Computed values

Within DFT-r2SCAN, the CsCl-type NiAl Σ3 (112)[1-10] symmetric tilt boundary with P replacing Al (2.49 solute atoms per nm²) is found to have a closest P-Ni approach of 2.24 angstrom, a closest P-Al approach of 2.61 angstrom and a solute-induced expansion normal to the boundary (relative to the clean boundary) of -0.04 angstrom.
Within DFT-r2SCAN, P substituting for Ni at the (101) twin boundary in MnP-type NiSi (0.99 solute atoms per nm²) (remark: a lower structure may exist) is found to have a closest P-Ni approach of 2.20 angstrom, a closest P-Si approach of 2.46 angstrom, a Bader charge on the phosphorus solute of -0.63 e and a solute-induced expansion normal to the boundary (relative to the clean boundary) of 0.04 angstrom.